[r²SCAN with semicore states] amorphous phase of InGaZnO4 (3 K/ps quench), O atom (bonded to 1 In, 1 Ga and 1 Zn at 1.82 to 2.01 Å), defect-free, quenched sample 8 (remark: such values missed their lab check; a learned potential made the glass): ¹⁷O quadrupolar coupling constant C_Q = 5.74 MHz
[r²SCAN+rVV10] hydroxylated α-cristobalite SiO2(101) (single silanols, 4.9 OH/nm²), N atom (bonded to 3 C and Al) of intact adsorbed AlH3(NEtMe2), coverage 0.61 per nm²: minimum N–C bond length = 1.47 Å, length of the longest nitrogen–carbon bond = 1.49 Å, N-Al bond distance = 2.12 Å, height along the surface normal, measured from the adsorbate-free slab's topmost heavy atom = 3.0 Å